According to LAK on r2SCAN geometries, heavily doped InP (F-43m) with 3.7% substitution of In by Cd ([Cd] = 7.3×10²⁰ cm⁻³) (periodically repeated neutral impurity, at the pure host's r2SCAN+rVV10 lattice constants, SOC not included) (remark: not checked against measurements) has a Fermi level position below the VBM in a rigid-band model of the undoped host with the same number of holes of 0.185 eV and a DOS at the Fermi level in the rigid-band approximation (undoped host, same hole density) of 6e+21 per eV per cm³.
According to TASK on r2SCAN geometries, SiGe (F-43m) with Al on 3.12% of the Si sites (7.3×10²⁰ cm⁻³) (ordered alloy, periodic array of neutral dopants, at the undoped r2SCAN lattice, no spin-orbit coupling) (remark: not checked against measurements) has a Fermi level position below the VBM in a rigid-band model of the undoped host with the same number of holes of 0.329 eV and a DOS at the Fermi level in the rigid-band approximation (undoped host, same hole density) of 3.6e+21 per eV per cm³.
According to TASK on r2SCAN+rVV10 geometries, arsenic-doped 2H-MoSe<sub>2</sub> (P63/mmc) at a doping level of 3.2×10²⁰ atoms/cm³ (1% Se-site substitution) (layered bulk, periodic dopants (q = 0), undoped r2SCAN+rVV10 cell, w/o SOC) (remark: not checked against measurements) has a Fermi level position below the valence band maximum of 0.166 eV and a Fermi level position below the conduction band minimum of 1.355 eV.
At the r2SCAN level, crystalline SiGe (F-43m) containing 6.25 In_Ge impurities per hundred Ge sites (1.5×10²¹ cm⁻³) (ordered alloy, neutral dopants in a periodic supercell, undoped r2SCAN lattice parameters, without SOC) (remark: not checked against measurements) shows an ε<sub>v</sub> − ε<sub>F</sub> for the undoped host with a jellium background at matched hole concentration of 0.448 eV.
According to r2SCAN, Si (Fd-3m) with In on 3.12% of the Si sites (1.5×10²¹ cm⁻³) (periodic array of neutral dopants, at the undoped r2SCAN lattice, no spin-orbit coupling) (remark: not checked against measurements) has a Fermi level position below the VBM in a rigid-band model of the undoped host with the same number of holes of 0.396 eV and a DOS at the Fermi level in the rigid-band approximation (undoped host, same hole density) of 6.3e+21 per eV per cm³.
At the LAK on r2SCAN geometries level, heavily doped SiGe (F-43m) with 0.926% substitution of Ge by Ga ([Ga] = 2.2×10²⁰ cm⁻³) (ordered alloy, neutral dopants in a periodic supercell, undoped r2SCAN lattice parameters, without SOC) (remark: not checked against measurements) shows a Fermi level position below the valence band maximum of 0.129 eV and a Fermi level position below the conduction band minimum of 1.215 eV.
According to TASK on r2SCAN geometries, SiGe (F-43m) with B on 3.12% of the Si sites (7.3×10²⁰ cm⁻³) (ordered alloy, periodic array of neutral dopants, at the undoped r2SCAN lattice, no spin-orbit coupling) (remark: not checked against measurements) has an ε<sub>v</sub> − ε<sub>F</sub> for the undoped host with a jellium background at matched hole concentration of 0.329 eV.
At the r2SCAN level, heavily doped GaAs (F-43m) with 3.12% substitution of Ga by Zn ([Zn] = 6.9×10²⁰ cm⁻³) (neutral dopants arranged periodically, fixed undoped r2SCAN cell, without spin-orbit interaction) (remark: not checked against measurements) shows a Fermi level position below the valence band maximum of 0.218 eV and a Fermi level position below the conduction band minimum of 1.131 eV.
According to r2SCAN on r2SCAN+rVV10 geometries, niobium-doped 2H-WSe<sub>2</sub> (P63/mmc) at a doping level of 5.0×10²⁰ atoms/cm³ (3.12% W-site substitution) (layered bulk, periodic dopants (q = 0), undoped r2SCAN+rVV10 cell, w/o SOC) (remark: not checked against measurements; the sampled k-points may miss some valleys) has a Fermi level position below the valence band maximum of 0.227 eV and a Fermi level position below the conduction band minimum of 1.334 eV.
At the HSE06 on r2SCAN geometries level, cubic SiC (3C, F-43m) with 6.25% of the silicon atoms replaced by aluminum (3.0×10²¹ cm⁻³) (neutral dopants arranged periodically, fixed undoped r2SCAN cell, without spin-orbit interaction) (remark: not checked against measurements) shows a Fermi level position below the VBM in a rigid-band model of the undoped host with the same number of holes of 0.271 eV and a DOS at the Fermi level in the rigid-band approximation (undoped host, same hole density) of 1.5e+22 per eV per cm³.
According to r2SCAN on r2SCAN+rVV10 geometries, 2H-MoSe2 (P63/mmc) with V on 3.12% of the Mo sites (5.0×10²⁰ cm⁻³) (bulk layered crystal, periodic array of neutral dopants, at the undoped r2SCAN+rVV10 lattice, no spin-orbit coupling) (remark: not checked against measurements) has a Fermi level position below the VBM in a rigid-band model of the undoped host with the same number of holes of 0.240 eV and a DOS at the Fermi level in the rigid-band approximation (undoped host, same hole density) of 3.3e+21 per eV per cm³.
According to HSE06 on r2SCAN geometries, heavily doped GaAs (F-43m) with 3.12% substitution of As by Ge ([Ge] = 6.9×10²⁰ cm⁻³) (neutral dopants arranged periodically, fixed undoped r2SCAN cell, without spin-orbit interaction) (remark: not checked against measurements) has a Fermi level position below the valence band maximum of 0.219 eV and a Fermi level position below the conduction band minimum of 1.453 eV.